MgHg2Te3 [Imm2] (under 4 GPa) was studied in PET-OMat-S (machine-learned potential), where its lowest zone-centre optic mode frequency (negative when imaginary) equals 16.50 cm^-1.
Al2AsSb [P3m1] (under 0.5 GPa) was studied in PBEsol on HSE06 bands+SOC, where its directionally averaged electron mobility at 300 K equals 3038 cm²/(V s), its μe,ab (300 K) equals 3275 cm²/(V s), its 300 K electron mobility along the crystallographic c-axis equals 2564 cm²/(V s), its hole mobility μh at 300 K (averaged over directions) equals 675.2 cm²/(V s), its hole mobility within the (001) plane at 300 K equals 924.2 cm²/(V s) and its μh,c (300 K) equals 177.2 cm²/(V s).
Ba2OsH6 [Fm-3m] was studied in LDA, where its calculated band gap equals 1.82 eV.
Within HSEsol, Ta2VCo2Cu [C2/m] is found to have a volume of 12.8 Å³/atom.
Pb3SnSeTe3 [P4/mmm] (+3% biaxial strain in the (001) plane) was studied in r²SCAN (remark: without LO-TO splitting), where its highest optical phonon frequency at Γ equals 123 cm^-1.
Within PET-OMat-S (machine-learned potential), Al3PAs2 [I-4m2] (remark: without LO-TO splitting) is found to have a highest optical phonon frequency at Γ of 418 cm^-1.
NaCdBi [F-43m] was studied in r²SCAN, where its heat of formation equals -0.32 eV atom⁻¹.
InGaAl3N5 [Imm2] was studied in PBEsol, where its bulk modulus equals 184 GPa.
ZrTiNb4Mo6 [C2/m] was studied in PBEsol, where its volume equals 16.4 Å³/atom.
Ba2Sr3Pd [Immm] (under biaxial strain of -1.6% in the (001) plane) was studied in r²SCAN, where its unit cell dimension a equals 4.430 angstrom, its b-axis length equals 5.950 angstrom, its length of lattice vector c equals 22.77 angstrom, its crystal density equals 3.562 g/cm^3, its nearest-neighbor distance averaged over all atoms equals 3.471 angstrom and its shortest bond length from Ba to its first coordination sphere equals 4.401 angstrom.
PdPtF6 [R-3] was studied in r²SCAN, where its lowest zone-centre optic mode frequency (negative when imaginary) equals 82.71 cm^-1.
HfNbC2 [R3m] was studied in PET-OMat-S (machine-learned potential), where its modulus of rigidity (Hill average) equals 123.1 GPa, its aggregate Young's modulus Y (VRH) equals 315.4 GPa, its elastic stiffness coefficient c11 equals 430.9 GPa, its elastic stiffness coefficient c12 equals 125.5 GPa, its elastic stiffness coefficient c13 equals 129.0 GPa and its elastic stiffness coefficient c33 equals 548.0 GPa.
Within LDA, Hf2LiIn [P4/mmm] is found to have a DOS within ~0.2 eV of EF of 0.445 states/eV per atom and an average Fermi velocity of 3.147 10⁵ m/s.
La2PdCuGe2 [P-6m2] (ε = +2.4% along [1-100], all other strain components zero) was studied in HSE06, where its DOS within ~0.2 eV of EF equals 0.373 states/eV per atom, its strain energy per atom equals 5.930 meV per atom and its tension-positive uniaxial stress equals 3.467 GPa.
Within r²SCAN, InAl4P4As [R3m] (under uniaxial strain of -2% in the [1-100] direction) is found to have an average transverse strain of 0.517 %.
Within SevenNet-0 (machine-learned potential), Cr3ReFe2Al2 [Fmmm] (remark: doubtful: the cell and its end members may not have kept one structure) is found to have a mixing enthalpy with respect to Pmmm Cr2FeAl and Pmmm Re2FeAl of -81.24 meV per atom.